DFT results

At the HSE06 on r²SCAN geometries level, a single Ge impurity atom in glassy SiOₓ with x = 1.5 (q = 0, average of the lowest-energy sites of the cells) (remark: not checked against measurements; the glass is a bond-switching model) shows a solution energy relative to a free germanium atom of -1.58 eV.

According to r2SCAN meta-GGA, Cu substituting for Al at the coincidence interface of RuAl(110) with N-terminated TiN(111) (substituting on the most open Al site, one solute atom per 1.64 nm², matched at 13:21 surface cells, rotated by 11.3°, TiN strained by 1.7% and -1.2%) (remark: not checked against measurements; an idealized interface, with no sites tried inside the TiN) has a ΔE<sub>seg</sub> from a substitutional site in bulk RuAl (negative = attractive) of -0.05 eV.

According to r²SCAN with a full core hole, an O atom (neighbours Zn at 1.90 Å (which has 4 O), Ga at 1.92 Å (4 O), Zn at 2.02 Å (4 O), Zn at 2.04 Å (4 O)) in InGaZnO<sub>4</sub> in a low-density amorphous state at 5.24 g/cm³ (undefected host, quenched structure no. 7, broadening width 1 eV, energies corrected to reproduce the experimental peak in ZnO) (remark: not checked against measurements; a learned potential made the glass) has an O K-edge peak absorption cross section (single peak) of 1.22 Mb.

According to PBEsol on HSE06 geometries, F on O's site next to Fe on Ga's site in beta-Ga2O3 (C2/m) (charge +1, spin 5/2, on the O site with 3 Ga at a mean 1.91 Å and the Ga site with 6 O at a mean 2.00 Å, about C1 symmetry, nucleus: Ga with 4 O at 1.83 to 1.86 Å, 3.35 Å from the atom with the most spin) has a ⁶⁹Ga quadrupole coupling constant of 15.1 MHz and a net spin within the atom's Voronoi cell of 0.011 electrons.